Hg2CdSeTe2 (P3m1), neutral tellurium-on-selenium antisite, 24-site supercell, all Δμ = 0 relative to the elemental phases; revPBE+D3(BJ) (remark: doubtful: it includes the strain energy of another functional's geometry); formation energy 0.24 eV